Calculated properties

- Rb2FeI4 (P21): r²SCAN calculated width of the largest electronic gap close to EF 0.922 eV, calculated ε(lowest unoccupied) − ε(highest occupied) 0.878 eV
- Mg4ZrTi3O12 (No. 2): HSE06 calculated energy band gap 3.93 eV
- Ba2NH (No. 160), neutral vacancy on the Ba sublattice (site 1 of 2), 28-atom supercell, referenced to the pure elements: r²SCAN ΔEf 3.84 eV
- ZrTiSe3Te (No. 156), substitutional Ga impurity at the Ti site, 1 in every 4 substituted: TASK DOS within ~0.4 eV of EF 0.139 states/eV per atom
- Mg2NiAl3 (No. 194): BEEF-vdW DOS within ~0.4 eV of EF 0.322 states/eV per atom
- Mg5Ag4Cu (P4/mmm), (110) surface, 9.1 Å film: HSE12s DOS within ~0.2 eV of EF 0.340 states/eV per atom
- In4AlSb5 (No. 119), (100) surface plane, 4.6 Å thin film: HISS valence band maximum below the vacuum level 5.40 eV
- CoPd (No. 166), (0001) surface plane, 8.4 Å thin film: HSE06 (remark: doubtful: the cells may be in different spin or electronic states, so their differences needn't come from the stated change) DOS within ~0.2 eV of EF 0.240 states/eV per atom, DOS spin polarization near EF -10.90 %, largest on-site spin moment 2.276 μB
- LaRhAl11 (No. 2), neutral native Rh interstitial, supercell of 26 atoms: r2SCAN-L DOS within ~0.4 eV of EF 0.386 states/eV per atom
- BeCu2I4 (No. 121): HSE06 calculated minimum direct band gap 3.655 eV, orientationally averaged effective hole mass (harmonic average) 0.648 m0
- Sr5MgIn4, (110) film, about 9 Å thick, with Hg for the outermost In: LDA work function 3.04 eV
- PtCu5 (No. 10): PBEsol DOS within ~0.2 eV of EF 0.311 states/eV per atom